We ran harmonic transition-state theory on RPBE//rev-vdW-DF2 on the reaction Ru(dmbd)(CO)3* → Ru(dmbd)(CO)2* + CO* on Ru(0001) precovered with 0.6 dmbd per nm² (1.59 nm² cell, dmbd: 2,3-dimethylbutadiene) (remark: may be too fast, as any rise to the separated fragments isn't counted) and found that its log10 of the reactive uptake coefficient at 300 °C, excluding site blocking by the layer is -0.7. When the reaction NiO(EtCp)* → NiO* + (EtCp)* on Ni(111) is calculated with r²SCAN+rVV10//rev-vdW-DF2 (remark: this method puts whole depositions too far uphill), the reaction energy E_rxn, non-interacting separate adsorbates is 0.44 eV.